Simulation summary

Q: What does r2SCAN+U give for BaCoInO$_{4}$ [P2$_{1}$2$_{1}$2$_{1}$, #19]?
A: The cell volume per atom is 14.6 Å3/atom.

Task: estimate the r2SCAN+rVV10 result for ScTi3N5 [Cmcm].
Answer: cell volume per atom 10.1 Å3/atom